Simulation summary

monoclinic WTeO$_{6}$ (#10)
functional: DFT-r2SCAN
E$_{f}$: -1.62 eV atom⁻¹

monoclinic InLuCl$_{6}$ (#12)
functional: PET-MAD-S 1.6+D3(BJ) (machine-learned potential)
E$_{f}$: -2.04 eV atom⁻¹

Zn2Cd3S3Te2 (R3m)
functional: DFT-r2SCAN
E$_{f}$: -0.68 eV atom⁻¹

monoclinic Sn$_{5}$Se$_{6}$ (#12)
functional: DFT-PBEsol
E$_{f}$: -0.41 eV atom⁻¹

orthorhombic PtNb (#62)
functional: OFR2
remark: doubtful: it includes the strain energy of another functional's geometry
E$_{f}$: -0.58 eV atom⁻¹

BeSiAs2 (Amm2)
functional: PBEsol+D3
remark: doubtful: it includes the strain energy of another functional's geometry
E$_{f}$: -0.13 eV atom⁻¹

tetragonal Cr$_{5}$Te$_{4}$ (#87)
functional: MACE-MPA-0 (machine-learned potential)
E$_{f}$: -0.02 eV atom⁻¹

orthorhombic Co$_{5}$Cu$_{3}$ (#25)
functional: DFT-r2SCAN
remark: doubtful: it includes the strain energy of another functional's geometry
E$_{f}$: 0.12 eV atom⁻¹

tetragonal HfFeLaBaO$_{6}$ (#82)
functional: vdW-DF2
remark: not the ground state; doubtful: it includes the strain energy of another functional's geometry
E$_{f}$: -3.18 eV atom⁻¹

monoclinic MgAu$_{3}$Mn (#11)
functional: SevenNet-0 (machine-learned potential)
E$_{f}$: -0.32 eV atom⁻¹

triclinic BiMnAsO$_{5}$ (#2)
functional: DFT-r2SCAN
E$_{f}$: -1.63 eV atom⁻¹

HfMoPtS6 (Cm)
functional: r²SCAN+rVV10
E$_{f}$: -0.96 eV atom⁻¹

Ta4Nb3W (P4/mmm)
functional: r²SCAN-L
remark: doubtful: it includes the strain energy of another functional's geometry
E$_{f}$: -0.02 eV atom⁻¹

WPt2Al4 (R-3m)
functional: DFT-HSE06
E$_{f}$: -0.68 eV atom⁻¹

Ta5Si2C7 (R3m)
functional: rev-vdW-DF2
E$_{f}$: 0.66 eV atom⁻¹

hexagonal Pb$_{5}$Ba (#191)
functional: DFT-HSE06
E$_{f}$: -0.28 eV atom⁻¹

trigonal PtAgCsF$_{6}$ (#149)
functional: DFT-HSE06
remark: doubtful: it includes the strain energy of another functional's geometry
E$_{f}$: -1.84 eV atom⁻¹

triclinic C$_{8}$H$_{6}$Br$_{4}$ (#2)
functional: rVV10
E$_{f}$: -0.15 eV atom⁻¹

rhombohedral Rh$_{4}$Sb$_{4}$SeS$_{3}$ (#146)
functional: DFT-HSE06
E$_{f}$: -0.79 eV atom⁻¹

Hf4ZrRh (P4/mmm)
functional: DFT (LDA)
remark: doubtful: it includes the strain energy of another functional's geometry
E$_{f}$: -0.27 eV atom⁻¹

Ag2In5 (C2/m)
functional: SevenNet-0 (machine-learned potential)
remark: doubtful: it relaxed to a cell whose proportions differ from the given one's by over 8%
E$_{f}$: 0.00 eV atom⁻¹

orthorhombic Ga$_{2}$Rh$_{2}$U (#69)
functional: DFT-PBEsol
E$_{f}$: -0.40 eV atom⁻¹

tetragonal NbW$_{2}$Ge$_{2}$ (#127)
functional: AM05
remark: doubtful: it includes the strain energy of another functional's geometry
E$_{f}$: 0.09 eV atom⁻¹

Ta2BSe2 (R-3m)
functional: rev-vdW-DF2
E$_{f}$: -0.81 eV atom⁻¹